First-principles data

rev-vdW-DF2//r²SCAN+rVV10 predicts that MoO2Cl2 adsorbed on the hydroxylated (110) surface of rutile SnO2 carrying 4.7 terminal and 4.7 bridging OH per nm² (coverage 0.78 × 10¹⁴ cm⁻², molecular state) (remark: not checked against measurements; depends on the slab's thickness) has an adsorption energy E_ads (negative = exothermic) of -0.60 eV.
DFT (PBEsol) predicts that wurtzite GaN with Zn on 4.17% of the cation sites and Ge on 4.17% of the cation sites (stress-free, one quasi-random Ga44Zn2Ge2N48 cell, single domain) (remark: the same calculation in r2SCAN+rVV10 missed its lab check) has a 33 component of the piezoelectric strain tensor d of 2.7 pm/V, a 31 component of the piezoelectric strain tensor d of -1.4 pm/V, a 15 component of the piezoelectric strain tensor d of -3.2 pm/V and an effective piezoelectric coefficient d33,f of a clamped film along c of 1.96 pm/V.